Computed values

When PdZrWSe6 (Cm) is calculated with r2SCAN+SOC (remark: doubtful: it includes the strain energy of another functional's geometry), the heat of formation is -0.7 eV per atom.
We ran AM05 on rhombohedral ZrNb₃C₄ (R3̄m) and found that its density of states within about 0.4 eV of the Fermi energy is 0.340 states/eV per atom.
Experimentally, undoped CuI (F-43m) has a band gap of 3.1 eV (approximate value). When S substituting for I in CuI (P-3m1) (1 in 18) is calculated with LDA (remark: doubtful: the moment doesn't fit the electron count, so bands are partly filled on this k-mesh), the calculated width of the largest electronic gap close to E_F is 1.412 eV and the calculated HOMO-LUMO gap is 0.000 eV.
We ran r²SCAN on the (010) surface of Zr2NiCu (P21/m) (6.2 Å film) and found that its electron work function is 3.8 eV.